Computed values

compound & symmetry & system & functional & result \\
\hline
SrSbO₂Cl (010) & P2₁/m, No. 11 & 6.2 Å film & r2SCAN & electron affinity 1.68 eV \\
MnTiF₆ (001) & Fm3̄m, No. 225 & 15.8 Å film & r2SCAN & calculated band gap 1.74 eV \\
Nb₅IrRh₄ (110) & P4/mmm, No. 123 & 6.0 Å film & HSE06 & calculated band gap 0.00 eV \\
YCu₄ (001) & I4/mmm, No. 139 & 8.9 Å film & HSE06 & calculated band gap 0.00 eV \\